crystal	space group	system	lab value	functional	remark	result
Li3AlGa2O6	C2/m	-	-	PBEsol	-	theoretical max. energy gap near EF 4.460 eV; theoretical gap between the highest occupied and lowest unoccupied levels 4.460 eV
BaNbNiAs2 (barium niobium nickel arsenide)	I-4m2	antimony substituting for arsenic (Sb_As), 1 in 10	-	HISS	-	density of states within about 0.4 eV of the Fermi energy 0.482 states/eV per atom
GeSiC3	Imm2	gallium substituting for carbon (Ga_C) (next to 3 C), 1 in 30	-	GFN1-xTB (tight binding)	-	density of states within about 0.4 eV of the Fermi energy 0.090 states/eV per atom
Ba5SSe4	Immm	-	-	optB88-vdW	-	theoretical max. energy gap near EF 2.325 eV; theoretical gap between the highest occupied and lowest unoccupied levels 2.325 eV
Cs2NaNbOF5	I4mm	neutral Cs vacancy, 30-atom cell	-	r2SCAN	doubtful: the average over energy may be far from the value at the Fermi level itself, and can even change the other way	density of states within about 0.4 eV of the Fermi energy 0.289 states/eV per atom
ZrNiCuSi2 (zirconium nickel copper silicide)	I-4m2	yttrium substituting for zirconium (Y_Zr), 1 in 5	-	r2SCAN	-	substitutional energy -0.11 eV
Hf4O	Pm-3m	Ti substituting for Hf (14-fold site), 1 in 32	-	optB88-vdW	doubtful: it includes the strain energy of another functional's geometry	substitutional energy 0.12 eV
Lu4Zr3O12 (lutetium zirconium oxide)	P-1	neutral oxygen monovacancy (V_O) (site 6 of 6), 38-atom cell, from the pure elements	-	PBEsol	-	energy of formation 6.44 eV
Pt2NiPdAu2Ga2	P4mm	-	-	HSE12s	-	volume per atom 14.8 Å3/atom
Ag4GeSb3Te8	R-3m	-	-	r²SCAN-L	-	density of states within about 0.4 eV of the Fermi energy 0.287 states/eV per atom
In-Al compound InAl8	I4/mmm	(100) slab, 8.8 Å film	-	LDA	doubtful: it includes the strain energy of another functional's geometry	surface energy σ 0.92 J/m²
Ti-Ru-Pd compound Ti4RuPd	P4/mmm	(101) slab, 5.8 Å film	-	PBEsol	-	density of states within about 0.2 eV of the Fermi energy 1.163 states/eV per atom
Ru-Co-Al compound Ru2CoAl3	P4/nmm	(100) slab, 6.2 Å film	-	HSE06	doubtful: it includes the strain energy of another functional's geometry	surface energy σ 2.06 J/m²
V-Pt compound V4Pt	R-3m	-	-	r2SCAN	-	length of lattice vector a 4.235 Å; cell parameter along the c axis 13.05 Å; ρ 9.805 g/cm^3; nearest-neighbor distance averaged over all atoms 2.520 Å; minimum nearest-neighbour distance 2.427 Å
Ti-Ta-Co-Al compound Ti3TaCoAl5	P4mm	(110) slab, 4.0 Å film	-	r²SCAN+rVV10	-	work function Φ 4.17 eV
CuFe2S3 (copper iron sulfide)	Pnma	-	-	PBEsol+DMFT	-	maximum dynamically screened moment of a d shell in the paramagnetic state 0.527 μB; maximum short-time (τ = 0) d-shell moment 1.872 μB
Au7AgSn2Sb2 (gold silver tin antimonide)	C2/m	germanium substituting for tin (Ge_Sn), 1 in 8	-	HSE06	doubtful: it includes the strain energy of another functional's geometry	substitutional energy 0.38 eV
CaRuBi2O8 (calcium ruthenium bismuth oxide)	P2/m	nitrogen substituting for oxygen (N_O) (site 1 of 3), 1 in 16	-	rVV10	doubtful: it includes the strain energy of another functional's geometry	substitutional energy 4.45 eV
galena (PbS)	-	tin substituting for lead (Sn_Pb), 6.25% Sn	undoped PbS (cubic, Fm-3m): band gap 0.41 eV (298 K)	HSE06	doubtful: the cell, or its vacuum, may be too small for this result	theoretical max. energy gap near EF 0.598 eV; theoretical gap between the highest occupied and lowest unoccupied levels 0.598 eV
Ta3Nb5P8 (tantalum niobium phosphide)	P1	germanium substituting for phosphorus (Ge_P) (site 1 of 5), 1 in 16	-	r2SCAN	-	length of lattice vector a 4.731 Å; lattice constant b 6.187 Å; cell parameter along the c axis 9.460 Å; ⟨d⟩ from the doped site to its 6 NNs 2.594 Å; relative change in volume per atom 0.705 %
HfTi3C2As2	P3m1	tantalum substituting for titanium (Ta_Ti) (site 1 of 3), 1 in 12	-	r2SCAN	-	density of states within about 0.4 eV of the Fermi energy 0.505 states/eV per atom
Ag-In-Sn compound Ag8In2Sn	C2/m	(100) slab, 14.3 Å film	-	HSE06	-	theoretical band-gap energy 0.00 eV
MgSnN2	I-42d	(110) surface, 8.5 Å film	-	HSE06	-	surface energy σ 1.78 J/m²
Ta-Mo-Co-Pt compound TaMoCo4Pt2	Amm2	neutral antisite platinum on the tantalum sublattice (Pt_Ta), 32-atom cell	-	r2SCAN	-	density of states within about 0.4 eV of the Fermi energy 0.625 states/eV per atom; electron spin polarization in an energy window around EF -0.78 %; total spin moment per cell 19.6 μB; largest local magnetic moment (spin contribution) 1.634 μB
Zr-Pd-Zn compound Zr2PdZn2	P4/mbm	-	-	MACE-MPA-0 (machine-learned potential)	doubtful: it relaxed to a cell whose proportions differ from the given one's by over 8%; without LO-TO splitting	highest Γ-point phonon frequency 220 cm-1
Ta2Fe6B (tantalum iron boride)	Fm-3m	neutral boron monovacancy (V_B), 36-atom cell	-	HSE06	-	density of states within about 0.4 eV of the Fermi energy 0.668 states/eV per atom; electron spin polarization in an energy window around EF -33.88 %; largest local magnetic moment (spin contribution) 2.348 μB
Cu-In-Ga compound CuInGa3	P21/m	(010) slab, 3.9 Å film	-	BEEF-vdW	-	work function Φ 4.39 eV
Cs2Sr2AsSb	P4mm	neutral antisite cesium on the strontium sublattice (Cs_Sr), 24-atom cell	-	HISS	doubtful: the k-mesh, or the interpolation on it, may be too coarse	theoretical max. energy gap near EF 1.059 eV
Ni2AuInSb (nickel gold indium antimonide)	P3m1	(11-20) slab, 8.5 Å film	-	r²SCAN-L	doubtful: it includes the strain energy of another functional's geometry	surface energy σ 0.87 J/m²
Co-Pt compound Co8Pt	I4/mmm	neutral cobalt monovacancy (V_Co) (next to 11 Co and 1 Pt), 27-atom cell	-	HSE06	doubtful: the cells may be in different spin or electronic states, so their differences needn't come from the stated change	density of states within about 0.4 eV of the Fermi energy 0.281 states/eV per atom; electron spin polarization in an energy window around EF -34.59 %; total spin moment per cell 46.34 μB; largest local magnetic moment (spin contribution) 2.185 μB
V5Ru2	C2/m	(100) surface, 13.9 Å film	-	BEEF-vdW	doubtful: it includes the strain energy of another functional's geometry	surface energy σ 3.15 J/m²
Hf-Mn-Ir compound Hf3Mn2Ir	P4/mmm	cobalt substituting for manganese (Co_Mn), 1 in 8	-	PBEsol	-	density of states within about 0.4 eV of the Fermi energy 0.756 states/eV per atom; total spin moment per cell 0.000 μB; largest local magnetic moment (spin contribution) 0.000 μB